Task: estimate the rev-vdW-DF2 result for adsorbed H<sub>2</sub> on the aluminum-terminated (110) surface of Al<sub>3</sub>Ti already bearing 3.6 N(CH<sub>3</sub>)<sub>2</sub> per square nanometer (1.4 nm² cell).
Answer: H–H bond length in the adsorbate 0.75 Å

Task: estimate the rev-vdW-DF2 result for H<sub>2</sub>* on Mo<sub>3</sub>Si(110) (Si-terminated) with 8.9 Cl per nm² pre-adsorbed (1.35 nm² cell).
Answer: H–H bond length in the adsorbate 0.75 Å

Q: What does rev-vdW-DF2 give for H<sub>2</sub> on Si-precovered (13.0 nm⁻²), Si-terminated NiSi<sub>2</sub>(111) (1.15 nm² cell)?
A: The H–H bond length in the adsorbate is 0.75 Å.